Formula & Space group & Method & Mean atomic volume [A^3/atom] \\
\hline
B₂AsSb & P-4m2 & PET-OMat-S (machine-learned potential) & 16 \\
Ga₅InN₆ & Cm & vdW-DF-C09 & 12 \\